Computed values

At the ωB97X-D3(BJ) level, the gas-phase oxidative addition of CH$_3$OH to MoI$_4$ to form MoH(CH$_3$O)I$_4$ shows a Hirshfeld charge on the Mo in the product of 0.47 e.